compound	symmetry	case	functional	result
intermetallic La6ZnIn5	Cmmm, #65	-	DFT-HSE06	density of states within about 0.4 eV of the Fermi level 0.489 states/eV per atom
TiCoSi (titanium cobalt silicide)	P2_1/m, #11	(010)-oriented surface, 3.6 Å thick film	vdW-DF2	magnetic moment 0.05 μB per atom
intermetallic Au3Ag2In	P-6m2, #187	neutral indium antisite on the silver site, 24-atom supercell	r2SCAN+SOC	density of states within about 0.4 eV of the Fermi level 0.280 states/eV per atom
(100)-oriented intermetallic Zr3Al2 surface	P4_2/mnm, #136	11.4 Å thick film	DFT (LDA)	density of states within about 0.2 eV of the Fermi level 1.231 states/eV per atom